Within r2SCAN+U+rVV10, C12H18MnO14S2 in P-1 is found to have a me* at 16° from b of 1.9 mₑ, an electron mass in a direction 16° away from the perpendicular to the b–c plane of 3.1 mₑ and an electron effective mass at 2° from the normal to the ab plane of 36 mₑ.